Experiment gives NaBH4 (Fm-3m) a refractive index of 1.547 (at 589 nm) and a refractive index of 1.542 (at 589 nm, 298 K).
Task: estimate the r2SCAN shifted to the HSE06 gap result for NaBH4 in Pnma, no. 62.
Answer: refractive index for 589 nm light polarised parallel to the a-axis 1.58, n (E ∥ b, λ = 589 nm) 1.59 and nc(589 nm) 1.58

Task: estimate the r2SCAN shifted to the HSE06 gap result for CdZn4S5 in P3m1, no. 156.
Answer: real part of the refractive index at 589 nm with the electric field perpendicular to c 2.38 and nc(589 nm) 2.43

Q: What does r2SCAN+U shifted to the HSE06 gap give for CuFeTeO6 in P42nm?
A: The real part of the refractive index at 589 nm with the electric field perpendicular to c is 2.88 and the nc(589 nm) is 3.42.

Task: estimate the r2SCAN shifted to the HSE06 gap result for CsCuPdF5 in Imma, no. 74.
Answer: refractive index for 589 nm light polarised parallel to the a-axis 1.67, n (E ∥ b, λ = 589 nm) 1.75 and nc(589 nm) 1.75

Q: What does r2SCAN+U shifted to the HSE06 gap give for CrSn(SO4)2 in C2/m, no. 12?
A: The n (E ∥ b, λ = 589 nm) is 1.78, the n(589 nm) at 30° from the a axis is 1.79 and the refractive index (589 nm, 28° from c) is 1.83.

Q: What does r2SCAN shifted to the HSE06 gap give for TlPb2Ta3O10 in P4/mmm, no. 123?
A: The real part of the refractive index at 589 nm with the electric field perpendicular to c is 2.28 and the nc(589 nm) is 2.29.

Q: What does r2SCAN+rVV10 shifted to the HSE06 gap give for Al(NH3)2I3 in C2/m, no. 12?
A: The refractive index (589 nm, 3° from c) is 1.86, the refractive index n for 589 nm light polarised nearly normal to the b–c plane is 2.07 and the n (E ∥ b, λ = 589 nm) is 2.08.

Q: What does r2SCAN+rVV10 shifted to the HSE06 gap give for Sr2PaS4 in Pbam, no. 55?
A: The refractive index for 589 nm light polarised parallel to the a-axis is 2.27, the n (E ∥ b, λ = 589 nm) is 2.31 and the nc(589 nm) is 2.30.

Task: estimate the r2SCAN+rVV10 shifted to the HSE06 gap result for Rb3Tl2Cl3F2 in I4/mmm, no. 139.
Answer: real part of the refractive index at 589 nm with the electric field perpendicular to c 1.66 and nc(589 nm) 1.65

Task: estimate the r2SCAN+U+rVV10 shifted to the HSE06 gap result for Cs2PbFeBr6 in Immm, no. 71.
Answer: refractive index for 589 nm light polarised parallel to the a-axis 2.08, n (E ∥ b, λ = 589 nm) 2.07 and nc(589 nm) 2.07

Q: What does r2SCAN shifted to the HSE06 gap give for IrSbSe in P21/c?
A: The refractive index (589 nm, 42° from c) is 4.45, the n (E ∥ b, λ = 589 nm) is 4.88 and the n(589 nm) at 28° from the a axis is 4.99.

Task: estimate the r2SCAN+U shifted to the HSE06 gap result for Ba2SrCo2O6 in R-3m, no. 166.
Answer: real part of the refractive index at 589 nm with the electric field perpendicular to c 2.05 and nc(589 nm) 1.81

Task: estimate the r2SCAN shifted to the HSE06 gap result for Y2TiMoO8 in I-4, no. 82.
Answer: real part of the refractive index at 589 nm with the electric field perpendicular to c 2.25 and nc(589 nm) 2.14

Task: estimate the r2SCAN shifted to the HSE06 gap result for Hg3SnS2F6 in P-3m1, no. 164.
Answer: real part of the refractive index at 589 nm with the electric field perpendicular to c 2.01 and nc(589 nm) 1.86

Task: estimate the r2SCAN shifted to the HSE06 gap with spin–orbit coupling result for TlPb3Br7 in C2/m, no. 12.
Answer: refractive index (589 nm, 18° from c) 2.46, n(589 nm) at 35° from the a axis 2.53 and n (E ∥ b, λ = 589 nm) 2.68

Task: estimate the r2SCAN+U shifted to the HSE06 gap result for Cr3V(PO4)6 in P1, no. 1.
Answer: refractive index (589 nm, 20° from c) 1.89, n(589 nm) at 20° from the a axis 2.22 and n(589 nm) at 24° from the b axis 2.27